Simulation summary

Pb2BiNbO6 (space group Amm2) by MACE-MPA-0 (machine-learned potential) → volume 17.6 Å³ per atom
PbGe5C2 (space group P3m1) by rev-vdW-DF2 → volume 20.8 Å³ per atom